Computed values

BiSb3P4S4 (P1) by r2SCAN+D3(BJ) => hole effective mass (harmonic mean over directions) 0.397 m₀, maximum zone-centre phonon frequency ω_max of the modelled cell 471.0 cm^-1
NaAg3ZrSe4 (P-43m) by r2SCAN+rVV10 => hole effective mass (harmonic mean over directions) 0.639 m₀
CdAlAsTe (R3m) by r²SCAN => hole effective mass (harmonic mean over directions) 0.231 m₀, VRH shear modulus G 25.75 GPa, Hill Young's modulus EH 66.76 GPa, second-order elastic constant C11 90.24 GPa, second-order elastic constant C12 33.56 GPa
Al4N3P (Pm) by TPSS => hole effective mass (harmonic mean over directions) 0.402 m₀
B2Al2PSb2As (C2) by GGA-PBEsol (remark: doubtful: the gap is so narrow that the bands may be inverted) => hole effective mass (harmonic mean over directions) 0.223 m₀
Sr2ZnO2Cl2 (C2/m) by r2SCAN+D3(BJ)-ATM => hole effective mass (harmonic mean over directions) 2.339 m₀
TiAs2O6F2 (P-3m1) by GGA-PBEsol (remark: doubtful) => hole effective mass (harmonic mean over directions) 1.987 m₀
K3PbSe3 (C2/m) by GGA-PBEsol (remark: doubtful) => hole effective mass (harmonic mean over directions) 0.615 m₀